First-principles data

A scandium-on-cerium substitution in ceria (CeO2) (charge state -1) was studied in r2SCAN meta-GGA (remark: such values missed their lab check, which had only other elements), where its initial-state Ce 3d binding-energy shift from the perfect crystal (mean over 7 atoms 3.8 Å from the defect's centre) equals -0.17 eV.